Simulation summary

According to SevenNet-0 (machine-learned potential), triclinic ordered Mg0.2Cd0.4Zn0.4O [No. 1] has a bulk modulus B0 of 109 GPa.

At the GGA-PBEsol level, monoclinic La4SnSbTe2 [No. 10] (constrained to the La4SnAsTe2 lattice) shows a bulk modulus B0 of 67 GPa.